DFT results

rev-vdW-DF2 gives an ordered monolayer of the phosphonic acid C11H26NO3P (R-PO(OH)2 → RPO3H* + H*, R = 11-aminoundecyl, H* on a surface anion) on bare (0001) surface of α-Al₂O₃ (5.11 molecules per nm², 1 per cell) (remark: not checked against measurements; protons moved, so the layer isn't quite the equation's product; includes a rearrangement of the surface) an average reaction energy per adsorbate (uncoated surface and gas as reference, negative = favourable) of -4.30 eV and a SAM formation energy per area vs the unfunctionalized surface and gas-phase precursor (favorable when negative) of -22.0 eV/nm².
HSE06 on r2SCAN geometries gives an O atom (bonded to 3 Ga; 3.77 Å from the defect) at interstitial H (charge -1; as H on metal; nearest metals Ga at 1.6 Å, Ga at 2.3 Å, Ga at 3.0 Å, Ga at 3.1 Å and Ga at 3.2 Å) in Ga₂O₃ in the amorphous state (remark: such values missed their lab check; a learned potential made the glass; usually not the lowest form at this charge) a ¹⁷O quadrupolar coupling constant C_Q of 5.90 MHz.
LAK ΔSCF on r2SCAN geometries predicts that a Zn atom (neighbours O at 1.93, 1.94, 1.98 and 2.43 Å; nearest metal Zn at 2.92 Å; 3.85 Å from the defect) at an O vacancy (charge +2; the missing O was bonded to 3 In and 1 Zn; nearest metals Zn at 2.1 Å, In at 2.2 Å, In at 2.4 Å, In at 2.6 Å and In at 3.5 Å) in amorphous multicomponent oxide with In, Ga and Zn cations in a mole ratio of 2:1:3 (remark: not checked against measurements; a learned potential made the glass; includes a lasting rearrangement of the glass; without the cell's charged background, about 0.2 eV higher per unit of positive charge) has a Zn 2p BE shift vs. mean Zn BE of the defect-free film of 0.38 eV.
HSE06 hybrid DFT gives N_O with added H near the a-HfO₂/a-In₃GaZn₂O₈ interface (0.5 Å into the amorphous In3GaZn2O8 from interface 1) (remark: one site in one model; the passivant doesn't stay bonded at the defect; this method missed its lab check) an isotropic hyperfine coupling constant A_iso of the 14N nucleus with the most spin density, charge state +3 of 27.5 MHz.
transition-state theory on RPBE//r2SCAN+rVV10 predicts that the etch step *PH + HCl(g) → Cl (on 1 Ga) + *PH-H (HCl splitting its H-Cl bond; once the site has reacted with 1 HCl) on bare (110) facet of GaP (1.25 nm² cell) (remark: not checked against measurements) has a log10 of the pseudo-first-order rate constant in s⁻¹ per free site, from the gas at 1 Torr and 250 °C of -2.8, a log10 of the pseudo-first-order rate constant in s⁻¹ per free site, from the gas at 1 Torr and 600 °C of -0.4, a lg(k/s⁻¹) at 25 °C, reactant already adsorbed of -0.9, a lg(k/s⁻¹) at 250 °C, reactant already adsorbed of 5.1 and a lg(k/s⁻¹) at 600 °C, reactant already adsorbed of 8.4.
r2SCAN meta-GGA predicts that CoSn in P6/mmm, no. 191 (CoSn-type structure, in shear on (0001) along [-12-10], other stresses relaxed) (remark: run without spin, though a magnetic state lies lower at the highest stress) has a minimum Co–Sn distance at maximum stress among atoms that are neighbors in the unstrained crystal of 2.44 Å, a largest separation of initially neighbouring cobalt and tin atoms at the highest stress reached of 3.00 Å, a shortest Sn–Sn bond length at peak stress among bonds present in the unstrained crystal of 2.94 Å, a length of the longest original Sn–Sn bond at the stress maximum of 3.04 Å, a shortest Co–Co bond length at peak stress among bonds present in the unstrained crystal of 2.57 Å and a length of the longest original Co–Co bond at the stress maximum of 2.62 Å.
r2SCAN on HSE06 geometries gives S replacing O complexed with Zr replacing Si in alpha-quartz silica (charge -1, spin 1/2, about C1 symmetry, nucleus: Zr with 3 O at 1.97 to 2.00 Å and 1 S at 2.47 Å, part of the defect and with the most spin) (remark: hardly checked against measurements for such a metal; much of the isotropic part may be the PAW potential's error; the isotropic part is numerically unsure by about 3 MHz; the orbital term is left out, and may be large; the isotropic part lacks core polarization; in a test radical the isotropic part was over 25% off the all-electron value) an isotropic hyperfine parameter a for zirconium-91 of -201 MHz.
HSE06 ΔSCF on r2SCAN+rVV10 geometries predicts that an N atom (in C4H13HfN2O; bonded to 2 C and Hf) of the adsorbed product of the step O-Hf(NMe2)3* + H2O → O-Hf(NMe2)2(OH)* + HNMe2 (earlier: Hf(NMe2)4 binds at O-H and loses NMe2 as HNMe2) on amorphous InGaZnO4 with 6.9 OH per nm² (coverage 0.86 per nm²) (remark: not checked against measurements; one small patch, and a learned potential made the glass; the surface is metastable, as it has a lower form; the product may have lower forms) has a N 1s binding energy shift relative to N bonded to 2 C and one Hf in gas-phase TDMAH of -0.39 eV.
DFT (PBEsol) gives the band of the antisymmetric stretch of H bonded to B and Ge (one mode per cell) at the reacting site after the step B2H6(g) → BH3* + BH3(g) (at two bonded surface atoms (bare Ge and bare Ge)) on Si(110) surface with all other sites capped by H (1.3 nm² cell) (remark: not checked against measurements; the product may have lower forms; rough, from few k-points) an infrared band strength per cell, summed over the two in-plane axes of 180 km/mol.
r2SCAN meta-GGA gives an ordered alloy formed by replacing 1 out of every 8 P atoms with As in InP (indium phosphide) in F4̄3m, no. 216 (neutral In8P7As cell of symmetry F-43m, in shear on (111) along [11-2], other stresses relaxed) a stored elastic energy under 42% shear deformation of 227.1 meV/atom and a stored elastic energy under 45.5% shear deformation of 252.1 meV/atom.
r2SCAN + T-matrix and Boltzmann transport predicts that Fe at an interstitial site in wurtzite gallium nitride in P6₃mc, no. 186 (charge +3, 5 unpaired electrons, no free-carrier scattering, 1e20 defects/cm³, 300 K, relaxation-time approximation) (remark: this method missed its lab check on dopants that give free carriers; the defect's scattering is probably a little low; leaves out scattering by the defect's spin or reorientation) has a frequency below which phonons carry 50% of the heat of 1.8 THz and a phonon mean free path Λ corresponding to a normalized cumulative thermal conductivity of 50% of 1300 nm.
r2SCAN+rVV10 predicts that a free-standing (011) film of 16 cation layers cut from polar orthorhombic (Pca21) Hf0.5Zr0.5O2 (polar axis c, Hf and Zr in alternate planes, bare) (remark: this method missed its lab check; it may have no barrier to the lower form; only metastable) has a bulk-referenced out-of-plane strain between cation planes 7 and 8 (labeled from the face with positive bound polarization charge) of 0.7 %, a bulk-referenced out-of-plane strain between cation planes 8 and 9 (labeled from the face with positive bound polarization charge) of 0.4 %, a bulk-referenced out-of-plane strain between cation planes 9 and 10 (labeled from the face with positive bound polarization charge) of 0.7 %, a bulk-referenced out-of-plane strain between cation planes 10 and 11 (labeled from the face with positive bound polarization charge) of 0.8 %, a bulk-referenced out-of-plane strain between cation planes 11 and 12 (labeled from the face with positive bound polarization charge) of -0.2 % and a bulk-referenced out-of-plane strain between cation planes 12 and 13 (labeled from the face with positive bound polarization charge) of 3.3 %.
PBEsol ΔSCF on HSE06 geometries gives a Si atom (bonded to 3 O at 1.61 to 1.64 Å and 1 Si at 2.39 Å; 1.2 Å from the defect's centre; 3.3 Å into the amorphous SiO2 from the interface) at an O vacancy (charge 0; 2.7 Å into the amorphous SiO2 from the interface) in a stack of SiO₂/Si(001) (biaxial strain: 1.5%, compressive) (remark: atoms' shifts narrowly missed their lab check; one small model of the interface; the frozen core made Si's shifts 12% too large in test molecules; includes this model's interface dipole) a binding-energy shift of the Si 2p photoemission line from its mean position in the defect-free Si interior of 2.91 eV, an initial-state (IS) core-level shift ΔEIS of Si 2p, with the mean binding energy inside the defect-free silicon taken as zero of 1.19 eV and a total minus initial-state Si 2p binding energy shift, both relative to the interior average of the defect-free Si of 1.72 eV.
r2SCAN+rVV10 predicts that the band of the antisymmetric deformation of CH3 bonded to N (mixed with the umbrella of CH3 bonded to N; the higher in wavenumber of 2 such; 15 modes per cell) at the reacting site after the step Hf(NMe2)4 → Hf(NMe2)3* + NMe2* on pristine Ru(0001) slab (1.0 nm² cell) (remark: not checked against measurements; the product may have lower forms) has an IR intensity per cell with the field normal to the surface of 12 km/mol.
r2SCAN meta-GGA predicts that an O atom (bonded to 2 In and 1 Zn; 3.35 Å from the defect) at interstitial H (charge -1; as H on metal; nearest metals Zn at 1.7 Å, Zn at 1.8 Å, In at 3.0 Å, Ga at 3.0 Å and In at 3.2 Å) in amorphous In-Ga-Zn oxide (In:Ga:Zn = 2:1:2) (remark: such values missed their lab check; a learned potential made the glass; usually not the lowest form at this charge) has a ¹⁷O quadrupolar coupling constant C_Q of 5.02 MHz and a η (EFG) of 0.45.
PBEsol on r2SCAN geometries predicts that vacancy-assisted Ta migration in Ni₂Si (dinickel silicide) in Pnma, no. 62 (on Ni's site, paired with a vacancy of Ni, axes b < a < c) (remark: the same calculation in r2SCAN missed its lab check) has a Q at fixed vacancy concentration of 1.47 eV.